First-principles data

With rev-vdW-DF2//r²SCAN+rVV10, we obtain for the reaction O-H* + Hf(MeCp)2Me(OMe) → O-Hf(MeCp)2Me* + MeOH (Hf(MeCp)2Me(OMe) = methoxo(methyl)bis(methylcyclopentadienyl)hafnium) at a full inhibitor layer of ethanol (bound by EtOH + OH* → C2H5O* + H2O; 5.9 per nm²) on a-HfO<sub>2</sub> (6.7 OH/nm²) (slab cell with a surface area of 1.19 nm²) (remark: not checked against measurements; a surface atom is drawn up, over an unknown barrier; one patch of a glass that a learned potential made) a ΔE, separated reactants → adsorbed products of 1.40 eV.